{"compound": "NiCl₂", "space_group": "P6₃mc", "system": "atomically thin sheet, N = 2 layers", "method": "HISS", "directionally averaged hole effective mass (harmonic mean) [m_e]": 0.780, "maximum local spin moment [Bohr magnetons]": 1.713}
{"compound": "Li₂PbGeS₂Se₂", "space_group": "P2", "method": "r2SCAN meta-GGA", "directionally averaged hole effective mass (harmonic mean) [m_e]": 0.636}
{"compound": "Mg₃Zn₃S₅Se", "space_group": "Cm", "method": "mTASK", "directionally averaged hole effective mass (harmonic mean) [m_e]": 0.648}
{"compound": "SrAsH", "space_group": "P21/m", "method": "r2SCAN+D3(BJ)+SOC", "directionally averaged hole effective mass (harmonic mean) [m_e]": 0.279}
{"compound": "Lu₂Ge₂O₇", "space_group": "C2/m", "method": "rSCAN", "directionally averaged hole effective mass (harmonic mean) [m_e]": 2.735}
{"compound": "Zn₃STe₂", "space_group": "Imm2", "method": "r2SCAN meta-GGA", "remark": "doubtful", "directionally averaged hole effective mass (harmonic mean) [m_e]": 0.268}
{"compound": "Hf₃Zr₂S₂Se₈", "space_group": "Cm", "system": "atomically thin sheet, N = 2 layers", "method": "rVV10", "directionally averaged hole effective mass (harmonic mean) [m_e]": 0.198}
{"compound": "Cs₂RbCr₃Se₆", "space_group": "Cm", "method": "GGA-PBEsol", "remark": "doubtful: two programs disagree under PBEsol", "directionally averaged hole effective mass (harmonic mean) [m_e]": 1.613}